Compound	Space group	Method	Remark	Result
LaSe3Y	Pnma	DFT-r2SCAN	-	calculated band-gap energy 2.2 eV
Ba2AlNbO6	Fm-3m	r2SCAN+rVV10	doubtful	CBM effective mass 1.05 mₑ
GaAl3P2Sb2	R3m	DFT (LDA)	-	cell volume per atom 24 Å^3/atom
In3GaAl2N6	P3m1	r2SCAN+D3(BJ)-ATM	without LO-TO splitting	highest Γ-point phonon frequency 811 cm⁻¹
HfN4Ti3	Pmmm	DFT-r2SCAN	without LO-TO splitting	highest Γ-point phonon frequency 605 cm⁻¹
O6Ra2TeZn	Fm-3m	DFT-HSE06	without LO-TO splitting	highest Γ-point phonon frequency 695 cm⁻¹
HfNbTa2Ge2	Cmcm	rev-vdW-DF2	doubtful: it includes the strain energy of another functional's geometry	heat of formation -0.5 eV/atom
O7Si2SrZr	Cmcm	vdW-DF-cx	doubtful	CBM effective mass 1.81 mₑ